Computed values

With WC, we obtain for CrTiVN₃ (P-3m1) a N(E) within ~0.4 eV of EF of 0.586 states/eV per atom, a degree of spin polarisation around EF of -3.04 % and a maximum site-projected spin moment of 2.248 μ_B. Calculations on Al₄HfZrC₅ (R3m) (+1.5% strain along [11-20], no Poisson relaxation) with AM05 yield a N(E) within ~0.4 eV of EF of 0.159 states/eV per atom. Calculations on GeSi₅C₅Sn (P3m1) (+2.4% (0001) biaxial strain) with DFT-LDA yield a N(E) within ~0.4 eV of EF of 0.165 states/eV per atom. With TPSS, we obtain for ZrNi₆Si₆ (P6/mmm) a N(E) within ~0.4 eV of EF of 0.561 states/eV per atom. With DFT-LDA, we obtain for Cr3P (I-4) (+0.5% biaxial strain in the (001) plane) (remark: doubtful: the average over energy may be far from the value at the Fermi level itself, and can even change the other way) a N(E) within ~0.4 eV of EF of 1.024 states/eV per atom. With LAK, we obtain for Mo₃ReS₅Se₃ (P3m1) (+1.6% (0001) biaxial strain) (remark: doubtful) a N(E) within ~0.4 eV of EF of 0.150 states/eV per atom and a degree of spin polarisation around EF of 59.80 %. Calculations on HfZr₂WF₁₂ (R-3m) with DFT (PBEsol) yield a N(E) within ~0.4 eV of EF of 0.565 states/eV per atom. Calculations on WMo6CrN8 (Pm) (-2% biaxial strain in the (001) plane) with r2SCAN meta-GGA yield a N(E) within ~0.4 eV of EF of 0.414 states/eV per atom. With r2SCAN+rVV10, we obtain for W₂MoReS₈ (P-6m2) a N(E) within ~0.4 eV of EF of 0.241 states/eV per atom. With RPBE, we obtain for Fe₃CoPt₃Ni₅ (Pmm2) (-2.25% (001) biaxial strain) a N(E) within ~0.4 eV of EF of 0.810 states/eV per atom, a degree of spin polarisation around EF of -53.27 % and a maximum site-projected spin moment of 3.071 μ_B. Calculations on RuCo2PtSi8 (Pmmm) (at 12 GPa) with DFT (PBEsol) yield a N(E) within ~0.4 eV of EF of 0.293 states/eV per atom. Calculations on Ti₂CdSi (Imma) with DFT (PBEsol) yield a N(E) within ~0.4 eV of EF of 0.835 states/eV per atom, a maximum zone-centre vibrational frequency of the computational cell of 330.3 cm⁻¹ and an energy per atom referenced to the Pmmm atomic arrangement of -2.093 meV/atom. Calculations on TaPI (P-6m2) (P-6m2 order with 35% unlike pairs) with DFT-LDA yield a N(E) within ~0.4 eV of EF of 0.571 states/eV per atom. With PW91, we obtain for YScTa₂Ga₄As₄ (C222) (uniaxial strain ∥ [100]: +2%) a N(E) within ~0.4 eV of EF of 0.443 states/eV per atom. Calculations on Ta₂W₃Ge₅Si₅ (Cm) (uniaxial strain ∥ [010]: -1.2%) with r2SCAN meta-GGA yield a N(E) within ~0.4 eV of EF of 0.229 states/eV per atom. With DFT (PBE), we obtain for Ti₂Ni (Fd-3m) (at 6 GPa) (remark: doubtful: the average over energy may be far from the value at the Fermi level itself, and can even change the other way) a N(E) within ~0.4 eV of EF of 1.426 states/eV per atom.